DFT results

The 197Au Mössbauer spectrum of LaAu2Al3 (space group P6/mmm) was studied in r2SCAN, where its Au quadrupole splitting equals -1.87 mm/s, its principal component of the electric field gradient at the gold site equals -17.7 ×10²¹ V/m² and its EFG asymmetry (Au) equals 0.00.
Within r²SCAN+rVV10, RbAuSeS2 (space group C2/c) is found to have a principal component of the electric field gradient at the gold site of -54.7 ×10²¹ V/m² and an EFG asymmetry (Au) of 0.05.
Within r2SCAN, a nitrogen substitutional on oxygen next to a calcium substitutional on zirconium (NO–CaZr) in monoclinic ZrO2 (space group P2_1/c, #14) (remark: Ca_Zr–N_O(-1) is lower with its parts further apart) is found to have a metastable (-/2-) charge transition level above the VBM of 1.65 eV.
Within r2SCAN, gunningite (ZnSO4·H2O) (evaluated at temperature T = 300 K) is found to have a κ_lat of 3.0 W/m-K, a phonon thermal conductivity of the isotopically pure crystal of 3.0 W/m-K, a lattice thermal conductivity at a grain size of 100 nm of 2.5 W/m-K, a phonon thermal diffusivity of 1.2 mm²/s and a mode-heat-capacity-weighted average anharmonic linewidth as a percentage of frequency of 3.2.
Within r²SCAN+rVV10, C16H14N4O (space group P2_1, #4) is found to have an average partial charge on carbon by Bader partitioning of 0.20 e and an average partial charge on hydrogen by Bader partitioning of 0.08 e.
Within r2SCAN, iridium-193 Mössbauer spectra of Ti4RhIr (space group C2/m, #12) is found to have an Ir quadrupole splitting of -1.49 mm/s, a principal component of the electric field gradient at the iridium site of -9.65 ×10²¹ V/m² and an EFG asymmetry (Ir) of 0.02.
Within r²SCAN+SOC, p-type conduction in Li3CuO3 (space group P4_2/mnm, #136) (remark: The undoped crystal's own electrons and holes change the coefficient by 10 μV/K or more up to 10¹⁸ per cm³ at 900 K, and the second set's often at heavier doping and lower temperature too. Those values hang on the gap, and on giving electrons and holes the same relaxation time. r2SCAN usually makes a gap too narrow. HSE06 gives these bands a gap of 2.93 eV; The holes are so heavy that they may hop rather than move in bands, which the calculation assumes) is found to have a maximum power factor per unit relaxation time (PF/τ) at 300 K of 9.5 ×10¹⁰ W/(m K² s), a maximum power factor per unit relaxation time (PF/τ) at 600 K of 14 ×10¹⁰ W/(m K² s) and a maximum power factor per unit relaxation time (PF/τ) at 900 K of 16 ×10¹⁰ W/(m K² s).
CuAuSb3 (space group P-6c2, #188) was studied in r2SCAN, where its Au quadrupolar coupling magnitude equals 184 MHz and its highest Au NQR frequency equals 92.0 MHz.